Computed values

transition-state theory on r²SCAN+rVV10 gives the reaction O-H* + Ru(cymene)(chd) → O-Ru(chd)(cymene·H)* (Ru(cymene)(chd) = (1,3-cyclohexadiene)(p-cymene)ruthenium) at a full inhibitor layer of (dimethylamino)trimethylsilane (bound by SiMe3(NMe2) + H* → SiC3H9* + C2H7N; 2.8 per nm²) on a-SiO2 slab with 4.1 surface OH per nm² (1.45 nm² supercell, gas pressure 10 Pa) (remark: not checked against measurements; from a constrained structure, not a true saddle; includes a rearrangement of the surface; one patch of a glass that a learned potential made; the slab has a lower form; with estimated vibrations) a log10 of the prefactor of the reaction from the adsorbed state in s⁻¹ (250 °C) of 12.2 and a log10 of the rate constant of the reaction from the adsorbed state in s⁻¹ (250 °C) of -30.0.
transition-state theory on r²SCAN+rVV10 predicts that the reaction AlMe3 → AlMe2* + Me* (AlMe3 = trimethylaluminium) at a full inhibitor layer of bis(dimethylamino)dimethylsilane (bound by SiMe2(NMe2)2 → SiC4H12N* + C2H6N*; 1.3 per nm²), less one molecule per cell, on bare W(110) slab (1.48 nm² supercell, gas pressure 10 Pa) (remark: not checked against measurements; from a constrained structure, not a true saddle; with estimated vibrations) has a log10 of the prefactor of the reaction from the adsorbed state in s⁻¹ (250 °C) of 13.1 and a log10 of the rate constant of the reaction from the adsorbed state in s⁻¹ (250 °C) of 11.0.
transition-state theory on r²SCAN+rVV10 gives the reaction HCOOH → O2CH* + H* (by O-H scission) on bare Mo(110) slab (1.12 nm² supercell, gas pressure 10 Pa) (remark: this method missed its lab check on sticking probabilities; with estimated vibrations) a log10 of the prefactor of the reaction from the adsorbed state in s⁻¹ (250 °C) of 13.2 and a log10 of the rate constant of the reaction from the adsorbed state in s⁻¹ (250 °C) of 8.8.
transition-state theory on r²SCAN+rVV10 predicts that the reaction Hacac → acac* + H* (by O-H scission; Hacac = acetylacetone (enol)) on a-Al2O3 slab with 7.2 surface OH per nm² (1.11 nm² supercell, gas pressure 10 Pa) (remark: this method missed its lab check on sticking probabilities; a lower path may exist; one patch of a glass that a learned potential made; the slab has a lower form; with estimated vibrations) has a log10 of the prefactor of the reaction from the adsorbed state in s⁻¹ (250 °C) of 13.1 and a log10 of the rate constant of the reaction from the adsorbed state in s⁻¹ (250 °C) of 3.3.
transition-state theory on r²SCAN+rVV10 predicts that the reaction Hf(NMe2)4 → Hf(NMe2)3* + NMe2* (Hf(NMe2)4 = tetrakis(dimethylamido)hafnium) at a full inhibitor layer of butanethiol (bound by BuSH → C4H9S* + ½ H2; 6.1 per nm²), less one molecule per cell, on bare Cu(111) slab (1.48 nm² supercell, gas pressure 10 Pa) (remark: not checked against measurements; a surface atom is drawn up, over an unknown barrier; from a constrained structure, not a true saddle; its electronic state is in doubt; with estimated vibrations) has a log10 of the prefactor of the reaction from the adsorbed state in s⁻¹ (250 °C) of 9.9 and a log10 of the rate constant of the reaction from the adsorbed state in s⁻¹ (250 °C) of -33.4.
transition-state theory on r²SCAN+rVV10 predicts that the reaction [C6H5N]H* + MoF6 → [C6H5N]MoF5* + HF at a full inhibitor layer of aniline (bound by aniline → C6H6N* + ½ H2; 4.5 per nm²), less one molecule per cell, on clean TiN(100) surface (1.78 nm² supercell, gas pressure 10 Pa) (remark: not checked against measurements; from a constrained structure, not a true saddle; the adsorbed precursor is ionized, so this holds only at about one per cell; the top may be a constrained point on the way into the layer; with estimated vibrations) has a log10 of the prefactor of the reaction from the adsorbed state in s⁻¹ (400 °C) of 12.2 and a log10 of the rate constant of the reaction from the adsorbed state in s⁻¹ (400 °C) of 9.2.
transition-state theory on r²SCAN+rVV10 gives the reaction [C2H3O2]* + MoO2(acac)2 → acac* + [C2H3O2]MoO2(acac) (MoO2(acac)2 = bis(acetylacetonato)dioxomolybdenum) at a full inhibitor layer of acetic acid (bound by AcOH + NH2* → C2H3O2* + NH3; 4.3 per nm²), less one molecule per cell, on amorphous Si3N4, surface groups: 4.3 NH2/nm² + 4.3 NH/nm² (1.16 nm² supercell, gas pressure 10 Pa) (remark: not checked against measurements; a higher saddle may lie on the way; a structure isn't fully relaxed; crowded by its periodic images; from a constrained structure, not a true saddle; its edge-sharing tetrahedra may be unusually reactive; one patch of a glass that a learned potential made; the slab has a lower form; with estimated vibrations) a log10 of the prefactor of the reaction from the adsorbed state in s⁻¹ (250 °C) of 10.7 and a log10 of the rate constant of the reaction from the adsorbed state in s⁻¹ (250 °C) of -21.2.
transition-state theory on r²SCAN+rVV10 gives the reaction MoO2Cl2 → MoOCl2* + O* on Ru(0001)-(1×1)-H with H in fcc sites (1.01 nm² supercell, gas pressure 10 Pa) (remark: this method missed its lab check on sticking probabilities; another reaction may be faster) a log10 of the prefactor of the reaction from the adsorbed state in s⁻¹ (250 °C) of 11.5 and a log10 of the rate constant of the reaction from the adsorbed state in s⁻¹ (250 °C) of 2.5.
transition-state theory on r²SCAN+rVV10 predicts that the reaction O-[C3H9Si]* + Hf(MeCp)2Me(OMe) → O-Hf(MeCp)2(OMe)* + [C3H9Si]Me (Hf(MeCp)2Me(OMe) = methoxo(methyl)bis(methylcyclopentadienyl)hafnium) at a full inhibitor layer of (dimethylamino)trimethylsilane (bound by SiMe3(NMe2) + H* → SiC3H9* + C2H7N; 2.5 per nm²) on a-HfO2 slab with 6.7 surface OH per nm² (1.19 nm² supercell, gas pressure 10 Pa) (remark: not checked against measurements; a higher saddle may lie on the way; a spectator ligand has slipped on or left its metal; an unconfirmed saddle; one patch of a glass that a learned potential made; with estimated vibrations) has a log10 of the prefactor of the reaction from the adsorbed state in s⁻¹ (250 °C) of 10.8 and a log10 of the rate constant of the reaction from the adsorbed state in s⁻¹ (250 °C) of -24.2.
transition-state theory on r²SCAN+rVV10 gives the reaction [C5H7O2]* + Hf(NMe2)4 → NMe2* + [C5H7O2]Hf(NMe2)3* (Hf(NMe2)4 = tetrakis(dimethylamido)hafnium) at a full inhibitor layer of acetylacetone (enol) (bound by Hacac → C5H7O2* + ½ H2; 2.7 per nm²) on bare Co(0001) slab (1.47 nm² supercell, gas pressure 10 Pa) (remark: not checked against measurements; a higher saddle may lie on the way; an unconfirmed saddle; with estimated vibrations) a log10 of the prefactor of the reaction from the adsorbed state in s⁻¹ (250 °C) of 9.9 and a log10 of the rate constant of the reaction from the adsorbed state in s⁻¹ (250 °C) of -17.9.
transition-state theory on r²SCAN+rVV10 predicts that the reaction O-H* + RuO4 → O* and (RuO4·H)* on Cu2O(100) with 5.6 bridging OH per nm² (a model of copper's native oxide) (1.43 nm² cell, gas at 10 Pa) (remark: this method missed its lab check on sticking probabilities; an electron probably moves on adsorption) has a log10 of the prefactor of the reaction from the adsorbed state in s⁻¹ (250 °C) of 11.5 and a log10 of the rate constant of the reaction from the adsorbed state in s⁻¹ (250 °C) of 6.5.
transition-state theory on r²SCAN+rVV10 predicts that the reaction Hf(NMe2)4 → Hf(NMe2)3* + NMe2* (Hf(NMe2)4 = tetrakis(dimethylamido)hafnium) at a full inhibitor layer of 3-hexyne (bound by hexyne → C6H9* + ½ H2; 3.0 per nm²) on bare Pt(111) slab (1.67 nm² supercell, gas pressure 10 Pa) (remark: not checked against measurements; from a constrained structure, not a true saddle; with estimated vibrations) has a log10 of the prefactor of the reaction from the adsorbed state in s⁻¹ (250 °C) of 7.9 and a log10 of the rate constant of the reaction from the adsorbed state in s⁻¹ (250 °C) of -35.3.
transition-state theory on r²SCAN+rVV10 predicts that the reaction MoCp2H2 → MoH(C5H5)2* + H* (MoCp2H2 = bis(cyclopentadienyl)dihydridomolybdenum) on amorphous WO3 with an OH density of 4.1 nm⁻², as a model of native W oxide (1.46 nm² supercell, gas pressure 10 Pa) (remark: this method missed its lab check on sticking probabilities; a higher saddle may lie on the way; an unconfirmed saddle; one patch of a glass that a learned potential made; with estimated vibrations) has a log10 of the prefactor of the reaction from the adsorbed state in s⁻¹ (250 °C) of 12.3 and a log10 of the rate constant of the reaction from the adsorbed state in s⁻¹ (250 °C) of -0.8.
transition-state theory on r²SCAN+rVV10 predicts that the reaction Si-H* + Hf(NMe2)4 → Si-Hf(NMe2)3* + HNMe2 (Hf(NMe2)4 = tetrakis(dimethylamido)hafnium) on Si0.5Ge0.5(100)-(2×1), with one H on each dimer atom (1.22 nm² cell, gas at 10 Pa) (remark: this method missed its lab check on sticking probabilities; a lower path may exist; one random arrangement of the alloy; with estimated vibrations) has a log10 of the prefactor of the reaction from the adsorbed state in s⁻¹ (250 °C) of 12.6 and a log10 of the rate constant of the reaction from the adsorbed state in s⁻¹ (250 °C) of 7.3.
transition-state theory on r²SCAN+rVV10 gives the reaction N-H* + Ru(tmm)(CO)3 → N-Ru(CO)3(tmm·H)* (Ru(tmm)(CO)3 = tricarbonyl(trimethylenemethane)ruthenium) on amorphous Si2N2O surface model with NH2, OH and NH groups at respective areal densities of 1.7, 3.4 and 3.4 nm⁻² (1.18 nm² supercell, gas pressure 10 Pa) (remark: this method missed its lab check on sticking probabilities; a lower path may exist; its edge-sharing tetrahedra may be unusually reactive; one patch of a glass that a learned potential made; the slab has a lower form; with estimated vibrations) a log10 of the prefactor of the reaction from the adsorbed state in s⁻¹ (250 °C) of 12.5 and a log10 of the rate constant of the reaction from the adsorbed state in s⁻¹ (250 °C) of -0.7.